[DFT (PBEsol)] Ca3Y (space group Pm-3m, No. 221): lowest optical phonon at the zone centre (negative if imaginary) = 115.2 cm⁻¹, electron-phonon coupling constant λ = 0.773, electrons' mean free path at 300 K = 2.639 nm
[DFT (r2SCAN)] NiP2 (space group Pnnm, No. 58), using the NiAs2 cell parameters: density of states within about 0.2 eV of the Fermi level = 0.374 states/eV per atom